Computed values

Crystal  Symmetry  Method  Shear modulus [GPa]  Young's modulus [GPa]  Poisson ratio  Density [g/cm³]  Hydrostatic bulk modulus [GPa]  Universal anisotropy index
NbMoTe4  Pm  r2SCAN+rVV10  27.8  67.7  0.22  7.39  34.8  1.6
Y2Rh3IrSi4  P-4m2  r²SCAN  101  253  0.25  8.07  170  0.19
tetragonal Ag1 Au5 Nb4  P4/mmm  r²SCAN  60.5  162  0.34  14  173  0.55
hexagonal B3 Nb4 Sn1  P63/mmc  r²SCAN  122  302  0.24  7.58  193  0.14